Calculated properties

Calculations on Fe4Y3Ge4 (space group C2/m, No. 12) with r2SCAN yield an enthalpy of formation of -0.52 eV per atom.
Calculations on Ni6B2As (space group Immm, No. 71) with r2SCAN yield a N_3d(EF) of Ni in states/(eV·Ni atom) of 0.59, a N_2p(EF) of B in states/(eV·B atom) of 0.26, a N_4s(EF) of As in states/(eV·As atom) of 0.053 and a N_4p(EF) of As in states/(eV·As atom) of 0.31.